- hexagonal SiP2O7 in P6_3/m, under biaxial strain of -1% in the (0001) plane: HSE06@PBE calculated lowest direct band-gap energy E_dir 8.204 eV